When the gas-phase dissociative electron attachment e⁻ + BMeBr2 → BBr2⁻ + CH3 is calculated with ωB97M-V//ωB97X-D3(BJ) (remark: not checked against measurements), the 0 K thermochemical limit for the reaction is 2.88 eV.
When Ba_Hf in monoclinic HfO2 (spin-polarized, total moment 1 μB at charge state -1 and 0 μB at charge state -2) is calculated with DD-r2SCAN (remark: one charge is never the lowest (negative U); such barriers missed their lab check, and real ones can be far lower), the classical electron-capture energy barrier from the crossing of the configuration-coordinate curves, initial charge -1 is 1.12 eV and the Marcus electron-capture barrier, q = -1 is 1.57 eV.
When an O atom (bonded to 1 In, 1 Ga and 1 Zn; 3.58 Å from the defect) at interstitial H (charge -1; as a hydroxyl; nearest metals Ga at 2.3 Å, In at 2.8 Å, In at 2.9 Å, In at 3.2 Å and In at 3.3 Å) in InGaZnO4 (amorphous) is calculated with DFT (r2SCAN) (remark: such values missed their lab check; a learned potential made the glass; it may ionize in a larger cell; metals trap two of the electrons, and in HSE06 such forms are almost never as stable as charge +1), the ¹⁷O quadrupole coupling constant (C_Q) is 5.00 MHz and the EFG tensor asymmetry is 0.32.
When the NH2⁻ + GaCl fragmentation channel in DEA to gaseous GaCl(NH2) is calculated with CCSD(T)//ωB97X-D3(BJ) (remark: not checked against measurements), the 0 K thermochemical limit for the reaction is 0.64 eV.
When 4-atom W nanocluster on adsorbate-free beta-Si3N4(0001) (lowest-lying isomer found, unreacted with the support) is calculated with r2SCAN+rVV10 (remark: this method missed its lab check; the surface is metastable, as it has a lower form), the binding energy per atom relative to isolated adatoms (positive = bound) is -0.08 eV, the ΔE for detaching one adatom to infinite separation on the surface is -0.71 eV, the formation energy per atom relative to the bulk metal is 1.74 eV and the E_bind per atom, free-atom reference (positive = stable) is 6.61 eV.
When an O atom (bonded to 3 In; 3.45 Å from the defect) at an O vacancy holding one H (charge +1; as H on metal; the missing O was bonded to 4 In; nearest metals In at 2.0 Å, In at 2.2 Å, In at 2.8 Å, In at 3.0 Å and In at 3.6 Å) in amorphous indium-zinc oxide (5:1 In:Zn) is calculated with DFT (r2SCAN) (remark: such values missed their lab check; a learned potential made the glass), the ¹⁷O quadrupole coupling constant (C_Q) is 3.72 MHz and the EFG tensor asymmetry is 0.15.
When the etch step (*O)2SiF2 + ClF3(g) → (*O)SiF3 + *OClF2 (ClF3 breaking the Si-O back bond; once the site has reacted with 1 HF) on α-cristobalite SiO2(101) with 4.9 F per nm² (1.63 nm² cell) is calculated with HSE06-D3(BJ)//r2SCAN+rVV10 with a CCSD(T) cluster correction (remark: r2SCAN+rVV10 missed its lab check on barriers; a lower path may exist), the energy barrier from the adsorbed reactants to the transition state is 0.93 eV, the ΔE‡ measured from the separated reactants is 0.65 eV and the largest energy rise from any state to a later one on the reaction profile (overall barrier) is 1.07 eV.
When the [01-1] step (for a miscut toward (111)) on the (211) surface of Mo (Im-3m) (7-fold coordinated Mo atom (neighbors within 3.25 Å) on the stepped (322) surface with 9.0 Å wide terraces and unreconstructed single-layer steps) is calculated with DFT (PBEsol), the outward relaxation perpendicular to the vicinal surface relative to the bulk-terminated position is -0.27 Å, the mean signed deviation of bond lengths from their bulk values is -4.6 % and the mean energy of the filled d states (E_F set to zero) is -2.12 eV.
When a vacant Si site near the interface between a pseudomorphic Si0.75Ge0.25 layer and its Si(001) substrate (0.7 Å into the Si from interface 1, at a site bonded to 4 Si) is calculated with TASK (remark: one site in one model; a nearby site is lower; a lower state of another sort isn't counted; the same calculation in HSE06 missed its lab check), the disproportionation energy U_eff for 2 D^q → D^(q+1) + D^(q−1), q = +1 is 0.08 eV, the disproportionation energy U_eff for 2 D^q → D^(q+1) + D^(q−1), q = 0 is 0.61 eV and the disproportionation energy U_eff for 2 D^q → D^(q+1) + D^(q−1), q = -1 is -0.02 eV.
When the reaction Ta(NMe2)5 → Ta(NMe2)4* + NMe2* (Ta(NMe2)5 = pentakis(dimethylamido)tantalum) on pristine Ru(0001) (1.01 nm² supercell) is calculated with r2SCAN+rVV10 (remark: not checked against measurements), the reaction energy from the separated reactants to the adsorbed products is -3.36 eV.
When Ru_6 on α-Al2O3(0001) with 15.3 μ-OH per nm² (hydroxylated surface) (lowest-lying isomer found, unreacted with the support) is calculated with r2SCAN+rVV10 (remark: this method missed its lab check; rests on an intact structure that is metastable against reacting with the surface; the program warned about an electronic state), the ΔE for detaching one adatom to infinite separation on the surface is 4.29 eV.
When Ti_i in quartz-type GeO2 is calculated with r2SCAN with HSE06 band edges (remark: a lower state may be missing; an unsure finite-size correction; such peaks were too low in GaN), the PL band maximum ħω_max for radiative capture of a CBM electron in charge state +4 is 2.93 eV.